First-principles data

According to scattering in proportion to the density of states in r2SCAN with spin-orbit coupling, beta-PtO2 in Pnnm (temperature: 600) has a Seebeck coefficient without doping at 600 K, with scattering in proportion to the density of states of -128 μV/K.

At the optB86b-vdW level, SnSiP in P-3m1 shows a volume of 22.7 Å³/atom.

At the PBEsol level, CuS (copper sulfide) in F-43m shows an energy of formation of -0.22 eV/atom. Measurements on CuS (covellite, P63/mmc) find a formation enthalpy of -53.1 kJ/mol (298.15 K).

At the r2SCAN's bands fitted to HSE06's (with spin-orbit coupling) level, InGa2AsTe3 in Cm (temperature: 300, bands: hse06, carriers: holes, doping: 19) shows a band gap of the bands used, in HSE06 with spin-orbit coupling of 1.26 eV.

According to r2SCAN, from the Fermi surface, SrCu4P2 in R-3m has a mean plasma frequency of 2.90 eV.

At the r2SCAN+rVV10 level, Mg2ZnBN3 in Pmmm shows an energy of formation of -0.68 eV/atom.

At the r2SCAN level, K2HgO2 (potassium mercury oxide) in I4/mmm shows an energy of formation of -1.20 eV/atom.

At the a learned potential, on a structure that the potential relaxed and DFT didn't level, SnRe2O9 (tin rhenium oxide) in C2/c shows a volume by a learned potential, on a structure that it relaxed and DFT didn't of 15.39 Å³ per atom, a formation energy by a learned potential, on a structure that it relaxed and DFT didn't of -1.569 eV per atom and an energy above rivals by a learned potential, on a structure that it relaxed and DFT didn't of 51 meV per atom.

According to r2SCAN, LiCoNbSe4 (lithium cobalt niobium selenide) in P3m1 has a density of 5.87 g/cm³, an energy above competing phases of 52 meV/atom, a cohesive energy of 4.08 eV/atom and a states at Fermi level of 0.47 per eV per atom.

At the the Bethe-Salpeter equation (on r2SCAN's bands) level, SrCaNH in R3m (gap: G0W0) shows a binding energy of the lowest singlet exciton by the Bethe-Salpeter equation of 0.456 eV, a separation of the first bright exciton from the lowest singlet of 0.000 meV, a separation of the lowest singlet from the first that isn't dark of 0.000 meV, a total oscillator strength of the first bright exciton of 0.22 per nm³ and a best-polarised oscillator strength of the first bright exciton of 0.3 per nm³.

According to r2SCAN, Re3B2C in P3m1 has a volume of 10.3 Å³/atom.

According to r2SCAN, intermetallic CaCuAl in P-6m2 has an energy of formation of -0.19 eV/atom.

At the HSE06 level, BiZrSbS5 in Cm shows a calculated least direct gap of 1.13 eV.

At the r2SCAN level, Rb2Pd3Se4 (rubidium palladium selenide) in Fddd shows a volume of 27.4 Å³/atom.

According to phonons alone in PBEsol, at 300 K, MgZr2ON2 in I4/mmm has a mean free path of electrons at 300 K of 8.8 nm.

According to HSE06, LiBaIrH6 (lithium barium iridium hydride) in R3m has a calculated least direct gap of 4.51 eV.

According to r2SCAN, Li2ZnSiO4 in I-42m has an energy of formation of -2.48 eV/atom.

According to r2SCAN+rVV10, Th2O3Se in P4/nmm has a calculated band gap of 1.61 eV.

According to r2SCAN, ZnGa2TiN4 in P-42m has a net moment of 0.00 μB/atom.

According to Boltzmann equation in PET-MAD, on a structure that the potential relaxed and DFT didn't, Rb3GaS3 (rubidium gallium sulfide) in C2/m (temperature: 300) has a mean lattice thermal conductivity at 300 K by the Boltzmann equation in a learned potential of 0.76 W/(m K), a lattice thermal conductivity in its best direction at 300 K by the Boltzmann equation in a learned potential of 0.95 W/(m K), a lattice thermal conductivity in its worst direction at 300 K by the Boltzmann equation in a learned potential of 0.60 W/(m K), a ratio of the best direction's lattice thermal conductivity to the worst's at 300 K by the Boltzmann equation in a learned potential of 1.59, a mean lattice thermal conductivity with one isotope of each element at 300 K by the Boltzmann equation in a learned potential of 0.77 W/(m K) and a mean width of the phonons, as a share of their frequency, at 300 K by the Boltzmann equation in a learned potential of 5.0 %.

At the HSE06 level, Na2TiWO6 (sodium titanium tungsten oxide) in P-1 shows a calculated band gap of 5.29 eV.

At the r2SCAN level, LiGaCl4 (lithium gallium chloride) in I-4 shows an electronic permittivity of 2.63.

According to PBEsol, Reuss's bound at 300 K, WPdP8 (tungsten palladium phosphide) in P-31c has a Reuss bulk modulus at 300 K by PBEsol of 154.8 GPa.

At the r2SCAN, of the electrons alone, at long wavelengths level, KB2F7 in C2 shows a birefringence of 0.018 and a refractive index of 1.321.